First-principles data

1. NbMo in Cmmm: DFT-PBE cell parameter a 3.230 Å, lattice constant b 4.602 Å, c lattice constant 4.528 Å, calculated density 9.320 g/cm^3, average nearest-neighbor distance 2.781 Å, shortest Nb–neighbor distance in the first coordination shell 2.781 Å